Computed values

Ca2Pt4ZnSi3 (P-4m2), neutral Pt vacancy (site 1 of 3), 40-atom cell, from the pure elements
functional: HSE
remark: doubtful: it includes the strain energy of another functional's geometry
E_form: 1.85 eV

L12 CoPt3, Nb_{Co}, 11.1% Nb
functional: HSE
density of electronic states g(E) within roughly 0.4 eV on either side of the Fermi level: 0.538 states/eV per atom
spin polarisation near the Fermi level: 0.27 %
M_tot per cell: 27.23 μ_B
largest single-site spin moment (m_max): 2.537 μ_B

Cd3Zn4S4Se3 (R3m, rhombohedral), Vac_{Se}^{0} (site 1 of 3), 42-atom cell
functional: HSE
theoretical maximum gap around the Fermi energy: 1.734 eV
theoretical energy separation between the highest filled and lowest empty states: 1.734 eV

LaRhSb2, film, in (100) orientation,, about 13 Å thick (on the ordered crystal's own axes)
functional: GGA-PBEsol
unit cell dimension a: 4.351 angstrom
cell parameter along the b axis: 10.23 angstrom
average nearest-neighbor distance: 2.809 angstrom
height difference Δz between the highest and lowest atoms: 11.33 angstrom

Mn2CoZn (P4mm, tetragonal)
functional: GGA-PBEsol
remark: doubtful
density of electronic states g(E) within roughly 0.2 eV on either side of the Fermi level: 0.928 states/eV per atom
mean carrier speed at the Fermi energy: 1.391 10⁵ m/s
spin polarisation near the Fermi level: 63.37 %
largest single-site spin moment (m_max): 2.236 μ_B

CsClF2 (C2/m), S substituting for Cl, 1 in 8
functional: GGA-PBEsol
M_tot per cell: 1 μ_B
largest single-site spin moment (m_max): 0.374 μ_B

Zr4AuIn3 (P4/mmm), (110) surface, 4.4 Å film
functional: r²SCAN
work function Φ: 3.95 eV

Sr2RuGa (R3m, rhombohedral), Vac_{Sr}^{0} (site 1 of 2), 28-atom cell
functional: r²SCAN
average outward breathing displacement of the defect's nearest neighbours: -0.011 angstrom
displacement d_max of the most displaced host atom: 0.089 angstrom

(11-20)-oriented Ga4AlPSb4 surface (R3m, rhombohedral), 6.4 Å film
functional: GGA-PBEsol
γ_surf: 0.58 J/m^2

(0001)-oriented Ti4Co3 surface (P63/m, hexagonal), 8.4 Å film
functional: GGA-PBEsol
work function Φ: 4.07 eV

YPd4Zn8 (C2/m, monoclinic), Vac_{Zn}^{0} (site 2 of 4), 26-atom cell, from the pure elements
functional: HSE
remark: doubtful: it includes the strain energy of another functional's geometry
E_form: 0.94 eV

Ca3Ag2F8 (P2/m), (100) surface, 13.3 Å film
functional: HSE
remark: doubtful: the cell may not be fully relaxed
γ_surf: 0.25 J/m^2

Y6P2As3Sb (C2/m, monoclinic)
functional: r²SCAN-L
theoretical E_g: 0.00 eV

(1 1 0)-oriented Ta3Nb4Mn surface (P4/mmm, tetragonal), 11.3 Å film
functional: GGA-PBEsol
work function Φ: 4.59 eV

Mg4B15Ge (P1, triclinic), far pair
functional: GGA-PBEsol
remark: doubtful: the reference from which the result counts may be unsound
binding energy E_b of the defect pair (negative for attraction): -1.573 eV

InGa3Te2S2 (Pm, monoclinic)
functional: HSE06+D3(BJ)
theoretical E_g: 0.93 eV

Fe4Co3PtNi2 (Amm2), (010) surface, 7.2 Å film
functional: r²SCAN
work function Φ: 4.59 eV

AgNCO (R3m, rhombohedral), Vac_{N}^{0}, 32-atom cell
functional: r²SCAN
M_tot per cell: 0.993 μ_B
largest single-site spin moment (m_max): 0.190 μ_B

FeAg3F7 (Cmmm, orthorhombic)
functional: GGA-PBEsol
remark: not the ground state
density of electronic states g(E) within roughly 0.4 eV on either side of the Fermi level: 0.530 states/eV per atom
spin polarisation near the Fermi level: 37.84 %
largest single-site spin moment (m_max): 3.808 μ_B

LaY4Al5 (P4/mmm)
functional: GGA-PBEsol
bulk modulus K: 65 GPa

Ba4C2N4Br2ICl (P1, triclinic)
functional: SCAN
remark: doubtful: it includes the strain energy of another functional's geometry
alloy formation enthalpy from the Cm parent compounds Ba2CN2BrI and Ba2CN2BrCl: 4.417 meV/atom

(1 0 0)-oriented GaAs surface (P42/mnm, tetragonal), 13.8 Å film
functional: GGA-PBEsol
γ_surf: 0.44 J/m^2
experiment: GaAs (zinc-blende, F-43m): surface energy = 0.86 J/m² ((110) face)

(10-10)-oriented TlNO2 surface (P3121, trigonal), 15.9 Å film
functional: HSE12s
remark: doubtful: the cells may differ in a second way, such as a distortion that only some of them made, so their differences needn't come from the stated change
theoretical E_g: 3.52 eV

beta-Ti3Au (Pm-3n, cubic), Zn_{Ti}, 1 in 24
functional: LDA
remark: doubtful: it includes the strain energy of another functional's geometry
substitution energy E_sub: 0.73 eV